DFT results

β-Si3N4(0001) with NH2 and NH coverages of 6.0 and 6.0 nm⁻², band of the rock of CH3 bonded to Si (the 2nd highest in wavenumber of 3 such; one mode per cell) at the reacting site after the step N-H* + SiMe3Cl → N-SiMe2Cl* + CH4, supercell cross-section 1.5 nm² / r2SCAN+rVV10 (remark: not checked against measurements; the product may have lower forms) / infrared band strength per cell for out-of-plane polarisation 2.5 km/mol
otherwise H-covered Si(001)-2×1, band of the C-C stretch of CH bonded to C and Si (one mode per cell) at the reacting site after the step C2H2(g) → C2H2* (at the two atoms of one dimer (bare Si and bare Si)), 2.4 nm² cell / r2SCAN+rVV10 (remark: not checked against measurements; this method's intensities are noisy on Si and Ge, and weak ones by twofold or more; the product may have lower forms) / infrared band strength per cell for out-of-plane polarisation 0.0 km/mol
bare Ru(0001), band of the in-plane vibration of H bonded to three Ru (the lower in wavenumber of 2 such; one mode per cell) at the reacting site before the step OMe* + H* → MeOH (earlier: MeOH dissociates at a bond to H), 1.0 nm² cell / r2SCAN+rVV10 (remark: not checked against measurements) / infrared band strength per cell for out-of-plane polarisation 0.0 km/mol
TMS-functionalized SiO2(101) (α-cristobalite, 2.4 OTMS and 2.4 OH per nm²), band of the antisymmetric Si-O stretch of O bonded to two Si (the lower in wavenumber of 2 such; 3 modes per cell), supercell cross-section 1.6 nm² / GGA-PBEsol (remark: not checked against measurements; one of several forms of this termination) / infrared band strength per cell for out-of-plane polarisation 420 km/mol
fully passivated Ge(100)-2×1 with one OH on each dimer atom along one side of the row and one H on each along the other, band of the bend of OH bonded to Ge and Hf (the lower in wavenumber of 2 such; one mode per cell) at the reacting site after the step O-H* + HfCl4 → O-HfCl3* + HCl, supercell cross-section 1.3 nm² / rev-vdW-DF2 (remark: not checked against measurements; the product may have lower forms) / infrared band strength per cell for out-of-plane polarisation 1.2 km/mol
AlN(10-10) fully covered with Al–NH2 and N–H groups (one adsorbate per top-layer Al or N), band of the bend of NH bonded to three Al (the higher in wavenumber of 2 such; one mode per cell) at the reacting site before the step N-H* + Hf(NEtMe)4 → N-Hf(NEtMe)3* + HNEtMe, supercell cross-section 0.9 nm² / rev-vdW-DF2 (remark: not checked against measurements) / infrared band strength per cell for out-of-plane polarisation 0.0 km/mol
bare molybdenum (110) substrate, band of the rock of NH2 bonded to two Mo (one mode per cell) at the reacting site after the step NH3 → NH2* + H* (NH3 dissociates at a bond to H), supercell cross-section 1.1 nm² / GGA-PBEsol (remark: not checked against measurements; the product may have lower forms) / infrared band strength per cell for out-of-plane polarisation 0.1 km/mol
m-HfO2(-111) surface without adsorbates, band of the antisymmetric deformation of CH3 bonded to N (mixed with the umbrella of CH3 bonded to N; the higher in wavenumber of 2 such; 2 modes per cell) at the reacting site after the step SiMe3(NMe2) → SiMe3* + NMe2*, supercell cross-section 1.3 nm² / r2SCAN+rVV10 (remark: not checked against measurements; the product may have lower forms) / infrared band strength per cell for out-of-plane polarisation 5.1 km/mol
amorphous Si2N2O surface carrying 1.7 × 10¹⁴ NH2, 3.4 × 10¹⁴ OH and 3.4 × 10¹⁴ NH per cm², band of the antisymmetric N-H stretch of NH2 bonded to Si (2 modes per cell), supercell cross-section 1.2 nm² / GGA-PBEsol (remark: not checked against measurements; one small patch, and a learned potential made the glass; rough, from few k-points) / IR intensity per cell summed over both in-plane directions 91 km/mol
H-terminated 4H-SiC(11-20) (apart from the reaction site), band of the Si-H stretch of SiH bonded to three C (the higher in wavenumber of 2 such; 2 modes per cell) at the reacting site before the step SiH4(g) → SiH3* + H* (at two bonded surface atoms (bare Si and bare C)), supercell cross-section 1.1 nm² / GGA-PBEsol (remark: not checked against measurements) / infrared band strength per cell for out-of-plane polarisation 35 km/mol
hydroxylated α-Al2O3(0001) with a bridging OH density of 15.3 nm⁻², band of the O-H stretch of OH bonded to two Al (the lower in wavenumber of 2 such; 7 modes per cell), supercell cross-section 1.4 nm² / rev-vdW-DF2 (remark: not checked against measurements) / infrared band strength per cell for out-of-plane polarisation 42 km/mol
Si0.5Ge0.5(100)-(2×1) with the single dangling bond of every dimer atom passivated by H, band of the antisymmetric Mo-O stretch of O bonded to Mo (one mode per cell) at the reacting site after the step Si-H* + MoO2Cl2 → Si-MoO2Cl* + HCl, supercell cross-section 1.2 nm² / GGA-PBEsol (remark: not checked against measurements; one random arrangement of the alloy; the product may have lower forms; rough, from few k-points) / IR intensity per cell summed over both in-plane directions 180 km/mol